{"compound": "Cd3MgNa2Cs2Sb4", "space_group": "Cm", "method": "SevenNet-0 (machine-learned potential)", "E_f [eV/atom]": -0.43}
{"compound": "Sc3Au2CuZn3", "space_group": "P-62m", "system": "(10-10) surface, 18.2 Å film", "method": "DFT-LDA", "remark": "doubtful: it includes the strain energy of another functional's geometry", "surface energy [J/m^2]": 1.75}
{"compound": "Sn2GeSi2", "space_group": "C2/m", "system": "(110) facet, H-terminated 8.2 Å slab", "method": "vdW-DF3-opt1", "remark": "doubtful: it includes the strain energy of another functional's geometry", "γ (relative to bulk and molecular H2) [J/m^2]": 0.398}
{"compound": "Zr2Ge", "space_group": "I4/mcm", "method": "MACE-MPA-0 (machine-learned potential)", "average volume per atom [A^3/atom]": 20.1}
{"compound": "AlTi4SiN2", "space_group": "P-6m2", "method": "DFT-LDA", "remark": "doubtful: it includes the strain energy of another functional's geometry", "E_f [eV/atom]": -1.49}
{"compound": "BaBrI", "space_group": "P-62m", "method": "PET-OMat-S+D3(BJ) (machine-learned potential)", "compression modulus [GPa]": 28}
{"compound": "AlIn6PAs6", "space_group": "Imm2", "system": "neutral In on the As site (In(As)) (site 1 of 3), supercell size: 28 atoms", "method": "GGA-PBEsol", "average outward breathing displacement of the defect's nearest neighbours [Å]": 0.131, "largest displacement magnitude among host-lattice atoms [Å]": 0.230}
{"compound": "Ba3Ag4Sn2", "space_group": "C2/m", "method": "PET-OMat-S (machine-learned potential)", "Hill shear modulus [GPa]": 11.41, "polycrystalline Young's modulus (Hill) [GPa]": 30.38, "νH": 0.331, "speed of sound (longitudinal, polycrystalline) [km s⁻¹]": 2.714, "polycrystalline transverse sound velocity [km s⁻¹]": 1.364, "θD^el [K]": 142.7}
{"compound": "Cu3MgCa2As4", "space_group": "P-4m2", "method": "mBEEF", "electronic DOS in a window of about ±0.4 eV centered on the Fermi energy [states/eV per atom]": 0.125}
{"compound": "WTa", "space_group": "P4/nmm", "method": "GGA-PBEsol", "electronic DOS in a window of about ±0.4 eV centered on the Fermi energy [states/eV per atom]": 0.697}
{"compound": "MoW3S2Se6", "space_group": "P-6m2", "system": "N on the S site (N(S)), substituted fraction x = 1/6", "method": "r2SCAN+D3(BJ)", "a [Å]": 3.256, "lattice parameter c [Å]": 25.69, "⟨d⟩ from the doped site to its 3 NNs [Å]": 2.010, "relative variation of the volume per atom [%]": -0.950}
{"compound": "SnPd5", "space_group": "Cmme", "system": "(110) facet, 4.5 Å thin film", "method": "r2SCAN+SOC", "WF [eV]": 5.00}
{"compound": "Sb4Te3", "space_group": "C2/m", "system": "Pb on the Sb site (Pb(Sb)) (site 4 of 4), substituted fraction x = 1/24", "method": "rev-vdW-DF2", "calculated HOMO-LUMO energy gap ΔEHL [eV]": 0.000}
{"compound": "Bi3ScSb2Te9", "space_group": "P3m1", "system": "neutral Sb on the Bi site (Sb(Bi)) (site 3 of 3), 45-atom supercell, elemental reference states", "method": "MACE-MPA-0+D3(BJ) (machine-learned potential)", "formation enthalpy [eV]": 0.36}
{"compound": "Sr4PSe2", "space_group": "Cmcm", "system": "As on the P site (As(P)), substituted fraction x = 1/6", "method": "GGA-PBEsol", "electronic DOS in a window of about ±0.4 eV centered on the Fermi energy [states/eV per atom]": 0.478}
{"compound": "Ga2Te5", "space_group": "I4/m", "system": "Re on the Ga site (Re(Ga)), substituted fraction x = 1/8", "method": "HSE", "substitution energy E_sub [eV]": 3.61}